Simulation summary

orthorhombic BaSrIn<sub>6</sub> intermetallic in Pmm2 | r2SCAN | average volume of barium atoms by Bader partitioning 29.5 Å³ | average volume of strontium atoms by Bader partitioning 22.6 Å³ | average volume of indium atoms by Bader partitioning 31.9 Å³
TlAgZn2Cl6 in C2/c | r2SCAN+rVV10 | shortest Zn–Cl distance 2.23 Å | shortest Ag–Cl distance 2.51 Å | shortest Tl–Cl distance 3.13 Å
Ta6Zn7 in R-3m | r2SCAN | shear modulus G 112 GPa | Young modulus 278 GPa | ν 0.24 | crystallographic density D<sub>x</sub> 12.9 g/cm³ | hydrostatic bulk modulus 180 GPa | universal elastic anisotropy (A<sub>U</sub>) 0.05
hexagonal CaLaRh<sub>4</sub>Sn<sub>2</sub> intermetallic in P-6m2 | r2SCAN | atomic volume 20.5 Å³ per atom